Calculated properties

r²SCAN gives interstitial O in amorphous InGaZnO4 (cooled at 3 K/ps) (mean over sites, Fermi level at the conduction band minimum, against ½O2) (remark: a learned potential made the glass; not checked against measurements, and a related check on crystals missed) a defect formation energy, q = 0 of 0.81 eV and a defect formation energy, q = -2 of -0.74 eV.

LAK ΔSCF on r2SCAN geometries predicts that an O atom (neighbours In at 2.08 Å (which has 5 O), In at 2.11 Å (6 O), In at 2.16 Å (6 O)) in amorphous multicomponent oxide with In, Ga and Zn cations in a mole ratio of 10:1:1 (non-defective cell, melt-quench realization 2) (remark: not checked against measurements; a learned potential made the glass) has an O 1s core-level binding energy shift relative to the O average in the defect-free film of -0.66 eV.

DD-RSH-CAM + a hydrogenic model with r2SCAN's band mass gives a Sb_Te center in rhombohedral GeTe (remark: spin-orbit coupling matters here, and is left out; this method missed its lab check) a (1-/0) charge transition level above the VBM of 0.00 eV and a (1-/0) charge transition level below the CBM of 0.55 eV.

r2SCAN-D4/SMD//B3LYP-D4 gives Ge-Cl bond breaking in Ge(OH)3-Cl (etch species: OH⁻, solvent: water) (3 additional explicit H₂O, etchant at 1 mol L⁻¹, alternative pathway (associative) rather than the lowest found) (remark: this method missed its lab check) an overall free-energy barrier ΔG‡ (25 °C, largest climb from the reactants or any earlier minimum) of 31.4 kJ mol⁻¹.

r2SCAN on HSE06 geometries predicts that a La_Al center in alpha-Al2O3 (charge +2, spin 1, about C1 symmetry, nucleus: O with 3 Al at 1.87 to 1.95 Å, 1 O at 2.10 Å and 1 La at 2.23 Å, 2.1 Å from the atom with the most spin) (remark: in a test radical the isotropic part was over 25% off the all-electron value) has a Fermi contact hyperfine coupling a_iso of ¹⁷O of -41.2 MHz and an A_dip(¹⁷O) (A∥ = A_iso + 2A_dip) of -29.5 MHz.

r²SCAN gives the silicon monovacancy on the mixed silicon–titanium termination of FeB-type TiSi(010) (without surface reconstruction) (remark: not checked against measurements; uses lower magnetic states in which it wasn't relaxed; this ideal face wouldn't be stable in equilibrium) a Vineyard prefactor for hopping across [001] of 42 THz and a modulus of the imaginary normal-mode frequency at the saddle-point configuration, across [001] of 2.3 THz.

r²SCAN gives an O atom (bonded to 1 Ga and 2 Zn; to 2 Ga and 2 Zn without the defect; 2.70 Å from the defect) at an O vacancy holding two H (charge 0; as two H on metals; the missing O was bonded to 2 Ga and 1 Zn; nearest metals Ga at 1.8 Å, Zn at 2.0 Å, Zn at 2.5 Å, Zn at 2.6 Å and Zn at 3.5 Å) in amorphous GaZnO_x (Ga/Zn = 1/2) (remark: such values missed their lab check; a learned potential made the glass; includes a lasting rearrangement of the glass; the sign means little, as η is near 1) a C_Q(¹⁷O) of 4.31 MHz and a quadrupolar asymmetry parameter ηQ of 0.95.

r2SCAN+rVV10 predicts that the reaction O-[C3H9Si]* + RuCp2 → O-Ru(C5H5)* + [C3H9Si]C5H5 (RuCp2 = bis(cyclopentadienyl)ruthenium) at a full inhibitor layer of (dimethylamino)trimethylsilane (bound by SiMe3(NMe2) + H* → SiC3H9* + C2H7N; 0.7 per nm²) on model SiOCH: methylated a-SiO2, 2.8 Si-CH3 nm⁻², 1.4 OH nm⁻² (1.45 nm² supercell) (remark: not checked against measurements; one patch of a glass that a learned potential made; the slab may have a lower form) has an energy of the adsorbed products relative to the separated reactants of 2.51 eV and an overall energy change of reaction from isolated reactants to isolated products of 3.48 eV.

r2SCAN+SOC gives Heusler Cu2ZrAl (Fm-3m) (r2SCAN structure) a Sharvin conductance per unit area through the (001) plane of 0.566 ×10¹⁵ S/m², a Sharvin conductance per unit area through the (110) plane of 0.604 ×10¹⁵ S/m² and a Sharvin conductance per unit area through the (111) plane of 0.642 ×10¹⁵ S/m².

LAK predicts that MoP2 (Cmc21) (r2SCAN cell and atomic positions, with b > c > a) has a Sharvin conductance per unit area through the (001) plane of 0.176 ×10¹⁵ S/m², a Sharvin conductance per unit area through the (100) plane of 0.154 ×10¹⁵ S/m², a Sharvin conductance per unit area through the (010) plane of 0.0865 ×10¹⁵ S/m², a Sharvin conductance per unit area through the (110) plane of 0.151 ×10¹⁵ S/m², a Sharvin conductance per unit area through the (101) plane of 0.159 ×10¹⁵ S/m² and a Sharvin conductance per unit area through the (011) plane of 0.170 ×10¹⁵ S/m².

LAK gives SrPdTl2 (Cmcm) (r2SCAN structure, axes a < c < b) a Sharvin conductance per unit area through the (111) plane of 0.508 ×10¹⁵ S/m².

r2SCAN+rVV10//rev-vdW-DF2 gives the reaction Al(CH3)Br* → AlBr* + CH3* on Mo(110) (remark: the same calculation in rev-vdW-DF2 missed its lab check; a bond is so stretched that an adsorbate may be little more than its pieces; the barrier may be far too high, as the path may not begin at the reactant's lowest pose; no saddle, as the path falls straight to the products) an energy barrier of the proposed pathway from the adsorbed reactant of 0.77 eV.

r2SCAN+rVV10 predicts that Na on In's site in zinc-blende InSb (F-43m) (remark: this charge state isn't settled) has a nearest-neighbour Na–Sb distance, charge state 0 of 2.92 Å, a magnitude of the Na displacement from its lattice site for defect charge 0 of 1.33 Å, a nearest-neighbour Na–Sb distance, charge state -2 of 3.02 Å and a magnitude of the Na displacement from its lattice site for defect charge -2 of 2.48 Å.

rev-vdW-DF2 on r2SCAN+rVV10 geometries gives one H2O molecule in AlN with an amorphous structure (most stable site in a single supercell, center 1.77 Å from the nearest unperturbed host atom, shortest guest–host distance d(H–N) = 1.47 Å) (remark: not checked against measurements; a learned potential made the glass; bonds of the glass change; for the intact gas, which may also react with the glass) a dissolution energy (referenced to the free gas, negative if favorable) of 1.74 eV.

rev-vdW-DF2 gives Ge in place of one Rh atom 4.5 Å below the stepped Rh(211) surface (remark: this method missed its lab check on pure metals) an energy to replace one rhodium atom with germanium using the elemental solids as reservoirs of -0.53 eV.

DD-PBE0 on HSE06 geometries gives an As_N center in beta-Si3N4 (charge -3, spin 1/2, on the N site with 3 Si at a mean 1.74 Å, about C1 symmetry, nucleus: Si with 4 N at 1.71 to 1.75 Å, 5.29 Å from the atom with the most spin) (remark: this charge is never the stable one; the isotropic part lacks core polarization) an isotropic HFCC of ²⁹Si of -14.9 MHz and a ²⁹Si anisotropic hyperfine parameter b (with A∥ = a + 2b) of -0.62 MHz.

LAK predicts that La2TeI2 (R-3m) (r2SCAN-relaxed structure) (remark: without dispersion, so weakly bound layers or chains may lie too far apart) has a Sharvin conductance per unit area through the (0001) plane of 0.0130 ×10¹⁵ S/m², a Sharvin conductance per unit area through the (10-10) plane of 0.259 ×10¹⁵ S/m², a Sharvin conductance per unit area through the (11-20) plane of 0.256 ×10¹⁵ S/m² and a Sharvin conductance per unit area through the (10-11) plane of 0.257 ×10¹⁵ S/m².

a collision-limit estimate on PBE0-D3(BJ) predicts that the gas-phase reaction SnCl3(OH) → SnCl2(OH) + Cl (remark: not checked against measurements) has a log₁₀ of the upper-bound high-pressure-limit rate coefficient in s⁻¹ at 200 °C of -21.2, a log₁₀ of the upper-bound high-pressure-limit rate coefficient in s⁻¹ at 300 °C of -14.5 and a log₁₀ of the upper-bound high-pressure-limit rate coefficient in s⁻¹ at 400 °C of -9.9.

B3LYP-D4/C-PCM predicts that the second intermediate in the aqueous cleavage of the Ge-Si bond of Ge(SiH3)(OH)2-SiH3 (a cluster model of SiGe) by OH⁻ with N(CH3)4⁺ (3 further explicit waters, etchant at 1 mol/L, its parts already together, associative path; at this point: with the bond broken and a new group on the center) has a length of the Ge–Si bond to the leaving group of 4.217 Å.

r2SCAN+rVV10 predicts that ZrO2 (polar orthorhombic Pca2₁) doped with Mg on 3.12% of the cation sublattice and charge-balanced by vacancies on 1.56% of O sites ((111)-oriented film at +1% epitaxial strain, biaxial, one Zr31MgO63 special quasirandom structure, uniform switching through the t-phase) (remark: this method missed its lab check; real films switch at far lower fields) has an intrinsic coercive field from the maximum slope of the switching path, forward of 8.0 MV/cm and an intrinsic coercive field from the maximum slope of the switching path, backward of 6.1 MV/cm.

RPBE//r2SCAN+rVV10 gives the etch step *AsH2 + *AsH → *As + AsH3(g) (AsH3 forming from AsH2 and a neighbouring AsH; once the site has reacted with 3 HF) on clean In0.5Ga0.5As(110) (1.46 nm² surface cell) (remark: not checked against measurements; a higher saddle may lie on the way; the alloy is an ordered stand-in; the initial surface may have a lower form; the saddle covers only a later part of the step) a barrier height of 0.71 eV.

transition-state theory on rev-vdW-DF2//r2SCAN+rVV10 gives the reaction OMe* → O* + CH3* (ligand's decomposition on a metal; following MeOH → OMe* + H) on unpassivated Ru(0001) surface (1.01 nm² surface cell) a log₁₀ of the first-order rate constant for barrier crossing at 100 °C, in s⁻¹ of -3.1, a log₁₀ of the first-order rate constant for barrier crossing at 200 °C, in s⁻¹ of 0.3, a log₁₀ of the first-order rate constant for barrier crossing at 300 °C, in s⁻¹ of 2.5 and a log₁₀ of the first-order rate constant for barrier crossing at 400 °C, in s⁻¹ of 4.1.

HSE06 on r2SCAN+rVV10 geometries predicts that the antipolar Pbca phase of HfO2 with 3.12% of the cations replaced by Gd, another 3.12% by Sc and 1.56% of the O atoms removed for charge compensation (unstressed, disorder represented by a single Hf30GdScO63 quasirandom cell) (remark: not checked against measurements; 4f levels left out) has a calculated bandgap energy (counting any defect levels) of 5.5 eV.

r2SCAN+rVV10//rev-vdW-DF2 gives the reaction 3 Rh(C2H4)2Cp(g) + 2 Si2H6(g) → Rh3Si4(s) + 3 CpH(g) + 6 C2H4(g) + 9/2 H2(g) (remark: this method missed its lab check, putting depositions too far uphill) a reaction energy (electronic) of -4.70 eV, a Gibbs reaction energy at 200 °C, all gases at 1 bar each of -10.34 eV, a Gibbs reaction energy at 300 °C, all gases at 1 bar each of -11.44 eV and a Gibbs reaction energy at 400 °C, all gases at 1 bar each of -12.53 eV.

ωB97M-V//ωB97X-D3(BJ) gives gaseous Ru(dmpd)2 (name: bis(2,4-dimethylpentadienyl)ruthenium) (remark: the ion is at best metastable) a Ru(4d) character of the attached electron's orbital in the anion's rearranged structure of 50 %, a C(2p) character of the attached electron's orbital in the anion's rearranged structure of 35 %, a Ru(5s) character of the attached electron's orbital in the anion's rearranged structure of 8 % and a root-mean-square radius of the orbital occupied by the excess electron in the rearranged anion of 1.9 Å.

ωB97M-V/C-PCM//B3LYP-D4 predicts that the Si(NH2)2F-NHSiH3 + H2O reaction in aqueous solution (Si–N cleavage, silicon nitride cluster model) (1 further explicit water, in pure water, associative path) (remark: this method missed its lab check; the change with temperature is unreliable; ωB97M-V's Si-N barriers are far below those from measured etch rates) has a per-bond log10 TST rate (rate in s⁻¹) in water alone at T = 80 °C of 0.6 and a per-bond log10 TST rate (rate in s⁻¹) in water alone at T = 160 °C of 1.3.

r2SCAN+rVV10 on rescaled rev-vdW-DF2 geometries gives the Cu(111) slab with a single B-for-Cu substitution at 4.1 Å depth (remark: the same calculation in rev-vdW-DF2 missed its lab check on pure metals) a substitution energy of B for Cu (B referenced to gas-phase BH3 minus 3/2 H2, Cu to solid Cu) of 0.76 eV.

r2SCAN+rVV10 predicts that an unsupported 8-cation-layer (101) slab cleaved from ferroelectric o-HfO2 (Pca21) (polar axis [001], F-substituted surfaces, 1 O per 36 Å² on each face exchanged for 2 F apiece) (remark: not checked against measurements; it may have no barrier to the lower form; only metastable) has a mean bond length in cation plane 1 from the P+ surface of 2.066 Å, a mean bond length in cation plane 2 from the P+ surface of 2.108 Å, a mean bond length in cation plane 3 from the P+ surface of 2.124 Å, a mean bond length in cation plane 4 from the P+ surface of 2.118 Å, a mean bond length in cation plane 5 from the P+ surface of 2.116 Å and a mean bond length in cation plane 6 from the P+ surface of 2.122 Å.

r2SCAN+rVV10 gives the etch step (*Si)2(*SiH)Si(NH2) + HF(g) → (*Si)2SiF(NH2) + *SiH2 (HF breaking the Si-Si dimer bond) on Si(100)-2×1 with the dangling bond of every dimer atom saturated by one H (1.18 nm² surface cell) (remark: this method missed its lab check on barriers) an E(TS) − E(adsorbed reactants) of 1.63 eV, an E(TS) − E(separated reactants) of 1.04 eV and a reverse activation barrier of 2.57 eV.

r²SCAN predicts that a vacancy of C next to interstitial H in 4H-SiC (P63mc) (4H polytype, charge -1, on the C site with 4 Si at 1.89 Å) (remark: the vacancy's electrons may be shared out unevenly) has a net Bader charge of one silicon atom located 1.7 Å from the center of the defect, for the lower-valued of 2 kinds of site there of 2.12 e, a Bader charge on a single Si atom at 1.7 Å from the defect centre, the higher of 2 distinct values there of 2.22 e, a Si Bader charge (mean of 2 atoms, 2.0 Å from defect centre) of 1.91 e, a C Bader charge (mean of 4 atoms, 2.8 Å from defect centre) of -2.73 e, a C Bader charge (mean of 2 atoms, 3.0 Å from defect centre) of -2.63 e and a net Bader charge of one carbon atom located 3.2 Å from the centre of the defect of -2.75 e.

rev-vdW-DF2 gives Ni3Si (Pm-3m) a ΔHf(298 K), harmonic approximation of -0.447 eV per atom.

r²SCAN gives a Zn atom (bonded to 4 O; 3.08 Å from the defect) at interstitial H (charge -1; as H on metal; nearest metals In at 1.7 Å, Ga at 2.6 Å, Zn at 2.7 Å, Ga at 2.8 Å and Zn at 3.1 Å) in amorphous multicomponent oxide with In, Ga and Zn cations in a mole ratio of 2:1:3 (remark: such values missed their lab check; a learned potential made the glass; usually not the lowest form at this charge; includes a lasting rearrangement of the glass) an electric quadrupole interaction constant C_Q(⁶⁷Zn) of 28.9 MHz and a quadrupolar asymmetry parameter ηQ of 0.13.